CoPtSi2(010) surface in Pmc2_1, #26, 11.8 Å thin film / DFT-PBEsol / E_surf: 2.34 J/m²
wurtzite tin carbide(11-20) surface, H-passivated thin film, t = 3.5 Å / HSE06@PBE / E_vac − E_VBM: 6.00 eV